Calculated properties

According to r²SCAN, MnRhAl2 (space group P4/mmm) has a log moment slope with log volume of 2.03 and a hydrostatic bulk modulus of 127 GPa.